Simulation summary

Task: estimate the HSE06 on r2SCAN geometries result for an H that isn't a hydroxyl's at an O vacancy holding one H (charge 0; with one electron trapped on metals) in underdense amorphous InGaZnO₄ of density 5.24 g/cm³ (remark: not checked against measurements; a learned potential made the glass; such forms are almost never the stable ones; some sites may ionize in a larger cell; some sites aren't minima in HSE06; some sites have a separate and much higher structure than the next lower charge's).
Answer: a_iso(¹H), mean of 6 sites with 1 Ga and 1 Zn bonded 16 MHz, a_iso(¹H), mean of 9 sites with 1 In and 1 Zn bonded 85 MHz and ¹H Fermi-contact hyperfine coupling, mean of the 5 sites with 2 bonded Zn 67 MHz

Task: estimate the HSE06 result for V_O + NH near the interface of a-SiO₂ on a-InGaZnO₄ (model no. 2) (0.5 Å into the amorphous InGaZnO4 from interface 1) (remark: one site in one model; the passivant doesn't stay bonded at the defect).
Answer: net spin magnetic moment in charge state +5 1 μB and maximum on-site spin moment from Hirshfeld partitioning, on N, charge state +5 0.59 μB

Task: estimate the rev-vdW-DF2 result for the reaction Ir(C2H4)2(acac)* → Ir(C2H4)2* + acac* on Ir(211) precovered with 7.7 O per nm² (1.82 nm² cell, acac: acetylacetonate) (remark: this method missed its lab check on clean surfaces' barriers; the barrier may be too high, as the path starts above the reactants' lowest state; only an estimate, as no saddle converged).
Answer: reaction barrier measured from the adsorbed reactant 1.73 eV, transition-state level on the energy profile, with the gas-phase reactant as zero -0.43 eV and TS energy shift, covered minus clean surface, gas-referenced 2.73 eV

Task: estimate the r2SCAN on r2SCAN+rVV10 geometries result for the reaction Si-O + NH3 → Si-NH2 + H-O of one molecule with one Si-O bond in amorphous Y2Si2O7 (at one 1.64 Å bond picked as typical, with the attacked Si bonded to 4 O, and the leaving O to 1 Si and 2 Y at angles of 121° and 128° to the bond) (remark: the same calculation in r2SCAN+rVV10 missed its lab check on reaction energies; a learned potential made the glass; other bonds change too; the search is unsure in glasses with a metal).
Answer: ΔEr with respect to the isolated gas molecule and the empty glass host (exothermic if < 0) 1.49 eV

Task: estimate the r2SCAN result for an O atom (bonded to 3 In; 2.81 Å from the defect) at an O vacancy holding one H (charge +1; as H on metal; the missing O was bonded to 4 In; nearest metals In at 2.1 Å, In at 2.1 Å, In at 2.4 Å, In at 2.5 Å and In at 3.5 Å) in In₂O₃ with an amorphous structure (remark: not checked against measurements; a learned potential made the glass; without the cell's charged background, about 0.2 eV higher per unit of positive charge; with the core hole its sign may differ).
Answer: initial-state O 1s core-level binding energy shift relative to the O average in the defect-free film 0.06 eV and initial-state O 1s core-level binding energy shift relative to the same atom in the defect-free structure 0.18 eV

Q: What does rev-vdW-DF2//r2SCAN+rVV10 give for hexafluorobutadiene adsorbed on bare MgO(100) (coverage 0.71 per nm², reacted: split into C4F5 (on Mg and O) and F (on Mg), 1 C-F bond opened) (remark: not checked against measurements; other products may be lower)?
A: The reactive adsorption energy relative to the gas-phase molecule (negative = exothermic) is -2.64 eV.

Q: What does ωB97M-V//r2SCAN+rVV10 give for the reaction Si* + F* + NH3(g) → Si(NH2)* + HF(g) at a top Si atom (originally bonded to 3 N and 1 F) on β-Si₃N₄(0001) slab whose surface carries 6.0 F atoms and 6.0 NH species per nm² (1.50 nm² cell) (remark: not checked against measurements)?
A: The ΔE_uptake of the ligand is 0.87 eV.

Task: estimate the r2SCAN on r2SCAN+rVV10 geometries result for an O atom (bonded to O, and to Si of the surface; O-O 1.51 Å, O-surface Si 1.66 Å) of intact adsorbed O2 on Si₀.₅Ge₀.₅(100)-(2×1):Cl with one Cl per dimer atom (coverage 0.82 per nm²) (remark: one random arrangement of the alloy; at best metastable, as a reacted form is lower; a bond of the surface opens).
Answer: ground-state partial charge on O from Bader analysis -0.88 e

Q: What does LAK on r2SCAN geometries give for a Zn atom (bonded to 4 O; 3.43 Å from the defect) at an O vacancy holding one H (charge -1; as H on metal; the missing O was bonded to 1 Ga and 3 Zn; nearest metals Zn at 1.6 Å, Zn at 2.2 Å, Zn at 2.2 Å, Ga at 2.3 Å and Zn at 3.3 Å) in amorphous gallium-zinc oxide (1:5 Ga:Zn) (remark: such values missed their lab check; a learned potential made the glass; it may ionize in a larger cell; metals trap two of the electrons, and in HSE06 such forms are almost never as stable as charge +1)?
A: The ⁶⁷Zn NMR quadrupolar coupling parameter C_Q is 9.7 MHz.

Q: What does RPBE on r2SCAN geometries give for Ca migration by the vacancy mechanism in Ti2N [P42/mnm] (on Ti's site, paired with a vacancy of Ti) (remark: not checked against measurements)?
A: The vacancy–solute binding energy, positive for attraction is 0.34 eV.

Q: What does r2SCAN give for a Zn atom (neighbours O at 1.86, 1.89 and 1.96 Å; nearest metal Ga at 2.94 Å; 2.38 Å from the defect) at an O vacancy (charge +2; the missing O was bonded to 1 In and 2 Zn; nearest metals Zn at 2.0 Å, Zn at 2.4 Å, In at 2.7 Å, Ga at 3.1 Å and Ga at 3.5 Å) in amorphous oxide with a metal composition of In:Ga:Zn = 1:1:2 (remark: such values missed their lab check; a learned potential made the glass)?
A: The ⁶⁷Zn NMR quadrupolar coupling parameter C_Q is 51.5 MHz and the asymmetry parameter η of the electric field gradient tensor is 0.49.

Q: What does r2SCAN give for an In atom (bonded to 5 O; 3.56 Å from the defect) at interstitial H (charge +1; as a hydroxyl; nearest metals In at 2.4 Å, In at 2.6 Å, In at 2.6 Å, In at 2.8 Å and In at 2.9 Å) in amorphous indium-gallium oxide (3:1 In:Ga) (remark: not checked against measurements; a learned potential made the glass; without the cell's charged background, about 0.2 eV higher per unit of positive charge; with the core hole its sign may differ)?
A: The initial-state In 1s core-level binding energy shift relative to the In average in the defect-free film is 0.27 eV and the initial-state In 1s core-level binding energy shift relative to the same atom in the defect-free structure is 0.10 eV.

Task: estimate the r2SCAN result for an O atom (bonded to 2 In and 2 Ga; 2.60 Å from the defect) at an O vacancy (charge 0; the missing O was bonded to 3 In and 1 Ga; nearest metals In at 1.7 Å, Ga at 2.1 Å, In at 2.3 Å, In at 2.4 Å and Ga at 3.0 Å) in amorphous indium-gallium oxide (1:2 In:Ga) (remark: such values missed their lab check; a learned potential made the glass; the sign means little, as η is near 1).
Answer: ¹⁷O QCC (C_Q) -2.16 MHz and asymmetry parameter η of the electric field gradient tensor 0.90

Q: What does r2SCAN+rVV10 give for Ba-substituted polar orthorhombic Hf₀.₅Zr₀.₅O₂ with Ba on 3.12% of cation sites and 1.56% of the O sites vacant to compensate it ((001) film at +1% biaxial strain, one quasi-random Zr16Hf15BaO63 cell)?
A: The mean net Bader charge of Zr is 2.69 e.

Q: What does r2SCAN ΔSCF give for amorphous indium-zinc oxide (2:1 In:Zn) (defect-free, quenched sample 3) (remark: such values missed their lab check; a learned potential made the glass)?
A: The change in the mean O 1s − In 3d binding energy difference relative to crystalline In₂O₃ is -0.14 eV and the change in the mean O 1s − Zn 2p binding energy difference relative to crystalline ZnO is -0.46 eV.

Task: estimate the RPBE result for the Mo_Ni substitutional defect at the (101) twin boundary of MnP-type NiSi (0.99 solute atoms per nm²) (remark: not checked against measurements; a lower structure may exist).
Answer: segregation energy at the most favorable site relative to the corresponding bulk NiSi site, negative if segregating -0.06 eV